We ran PBEsol+SOC on CsLiI2 (P4/nmm, tetragonal) and found that its electron effective mass m* is 0.43 m_0.